Computed values

wurtzite gallium nitride [P63mc], Fe_{Ga}–Al_{Ga} complex, net spin 5 μB at charge 0 and 4 μB at charge -1 | HISS (remark: such values missed their lab check) | free-to-bound emission linewidth at 0 K (electron capture in charge state 0) 0.50 eV | emission FWHM at 0 K for hole capture in charge state -1 0.51 eV
beta-silicon nitride, O_{i}–P_{Si} complex, net spin 1 μB at charge 0 and 0 μB at charge -1 | HISS (remark: it has rearranged away from the named sites; such values missed their lab check) | free-to-bound emission linewidth at 0 K (electron capture in charge state 0) 0.70 eV | emission FWHM at 0 K for hole capture in charge state -1 0.68 eV